First-principles data

Q: What does r2SCAN+rVV10 give for Rb2TlAlAs2 (space group Ibam)?
A: The shortest Al–As bond length is 2.53 angstrom, the shortest Tl–As bond length is 3.25 angstrom and the shortest Rb–As bond length is 3.48 angstrom.